First-principles data

Sc5Mg2Ni2Cu (P4/mbm) by r2SCAN => average Bader volume per Sc atom 13.7 Å^3, average Bader volume per Mg atom 14.8 Å^3, average Bader volume per Ni atom 32.2 Å^3, average Bader volume per Cu atom 30.2 Å^3
Eu$_{2}$PdZn (Pmc2$_{1}$, #26) by r2SCAN => cell volume per atom 26.3 Å³/atom